Relaxed structures from a DFT study of the aqueous cleavage of the Al-As bond of AlCl2(H2O)-AsH2 (a cluster model of AlAs) by HBr; 3 further explicit waters, its parts already together

They can include metastable forms and fragments. Learned potentials proposed many of the starting structures.

The reactants' complex (1 Al, 1 As, 1 Br, 2 Cl, 11 H and 4 O atoms, singlet), relaxed in B3LYP-D4 in a continuum of water:
20
pbc="F F F"
O 0.326 -0.008 -1.783
Al 1.75 1.035 -1.205
Cl 1.017 3.058 -1.502
Cl 3.328 0.593 -2.63
As 2.179 0.515 1.139
Br 0.144 -3.066 -0.846
O -0.733 -0.234 2.719
O -1.904 -1.205 0.716
O -2.106 0.734 -1.052
H -2.059 -0.442 0.073
H 0.335 -0.985 -1.552
H 3.143 -0.634 0.877
H 3.282 1.546 1.339
H 0.176 0.015 2.429
H -0.604 0.318 -1.59
H -0.608 -0.886 3.428
H -1.272 -1.843 0.257
H -1.413 -0.819 1.562
H -2.834 0.673 -1.693
H -2.147 1.634 -0.686

The products' complex (1 Al, 1 As, 1 Br, 2 Cl, 11 H and 4 O atoms, singlet), relaxed in B3LYP-D4 in a continuum of water:
20
pbc="F F F"
O -1.169 -0.82 0.611
Al -2.442 -0.373 -0.583
Cl -1.651 -0.573 -2.576
Cl -4.079 -1.736 -0.273
As 0.731 2.947 -1.391
Br -3.037 1.821 -0.126
O 2.388 -1.577 0.997
O 0.117 -3.012 0.639
O 0.806 0.742 1.222
H -0.718 -1.751 0.591
H -0.441 -0.162 0.874
H 0.098 2.495 -2.697
H -0.112 4.21 -1.289
H 2.877 -1.745 1.818
H 1.947 -0.709 1.132
H 1.9 3.649 -2.068
H 0.14 -3.451 -0.226
H 1.019 -2.61 0.76
H 0.889 1.431 0.524
H 0.736 1.225 2.061

An intermediate (1 Al, 1 As, 1 Br, 2 Cl, 11 H and 4 O atoms, singlet), relaxed in B3LYP-D4 in a continuum of water:
20
pbc="F F F"
O -1.972 0.291 -0.346
Al -0.548 -0.897 0.137
Cl -1.122 -2.532 -1.323
Cl -1.669 -1.701 1.932
As 1.601 -2.358 0.766
Br 1.917 2.659 -0.364
O 0.501 -0.059 -1.271
O 0.24 0.472 1.313
O -1.402 2.785 -0.801
H -0.426 2.885 -0.73
H -1.759 1.267 -0.537
H 1.367 -3.786 1.19
H 2.635 -2.607 -0.305
H 2.523 -1.931 1.883
H 1.053 0.755 -1.115
H 0.983 -0.628 -1.893
H 0.785 1.217 0.947
H -0.327 0.843 2.01
H -2.763 0.27 0.217
H -1.618 3.053 -1.709

An intermediate (1 Al, 1 As, 1 Br, 2 Cl, 11 H and 4 O atoms, singlet), relaxed in B3LYP-D4 in a continuum of water:
20
pbc="F F F"
O -1.903 -0.151 -0.071
Al -1.038 1.426 -0.749
Cl -2.058 1.05 -2.745
Cl -2.489 2.905 0.117
As 0.936 -0.484 -1.722
Br 0.619 3.059 -1.643
O -0.017 1.35 0.904
O 1.64 -0.606 1.597
O -0.727 -1.986 1.319
H -2.434 -0.622 -0.735
H 0.167 -1.62 1.51
H 0.804 -1.992 -1.607
H 2.393 -0.41 -1.303
H 1.196 -0.45 -3.214
H 0.632 0.614 1.112
H 0.434 2.182 1.126
H 2.351 -0.801 0.964
H 2.075 -0.49 2.457
H -1.437 -0.858 0.496
H -1.145 -2.115 2.185

The products' complex (1 Al, 1 As, 1 Br, 2 Cl, 11 H and 4 O atoms, singlet), relaxed in B3LYP-D4 in a continuum of water:
20
pbc="F F F"
O -2.14 -0.321 -0.927
Al -1.216 -0.342 0.833
Cl 0.025 -0.557 2.732
Cl -3.257 -0.719 1.78
As 3.063 1.345 1.109
Br -1.334 2.16 0.898
O -1.099 -2.327 0.51
O 0.431 -0.319 -0.209
O -0.253 0.298 -2.736
H -1.612 -0.05 -1.723
H -2.965 0.192 -0.944
H 4.196 2.08 0.406
H 3.979 0.639 2.097
H 2.747 2.496 2.052
H -1.723 -2.861 1.031
H -0.223 -2.73 0.631
H 0.381 -0.068 -1.167
H 1.2 0.162 0.178
H -0.151 1.206 -3.065
H -0.051 -0.283 -3.487

A reactant or product on its own (1 Al, 1 Br, 2 Cl, 2 H and 1 O atoms, singlet), relaxed in B3LYP-D4 in a continuum of water:
7
pbc="F F F"
O 0.064 -0.199 -1.154
Al -0.019 0.029 0.693
Cl 0.054 2.13 1.097
Cl 1.682 -1.024 1.445
Br -2.025 -0.925 1.312
H 0.901 -0.112 -1.651
H -0.657 0.1 -1.742
